First-principles data

PET-OMat-S (machine-learned potential) run on monoclinic MnCoC2 (#6) finished: minimum optical phonon frequency ω_min at the Γ point (imaginary modes negative) = 168.4 cm⁻¹
SevenNet-l3i5 (machine-learned potential) run on monoclinic Cu2Ti3O8 (#12) finished: minimum optical phonon frequency ω_min at the Γ point (imaginary modes negative) = 11.94 cm⁻¹